Simulation summary

wurtzite AlN (P63mc), B on Al's site next to interstitial H, charge -1, Cs symmetry by RPBE at r²SCAN's lattice → bond length B-H (at the defect) 1.228 Å
gaseous borazine, B atom (bonded to H and 2 N; one of 3 alike), isolated molecule by r²SCAN+rVV10 → bond length B-H 1.19 Å, bond length B-N 1.43 Å
rock-salt MgO, boron-for-magnesium substitution paired with an interstitial hydrogen atom, trigonal C_3v center, charge q = 0 by PBEsol at r²SCAN's lattice → bond length B-H (at the defect) 1.156 Å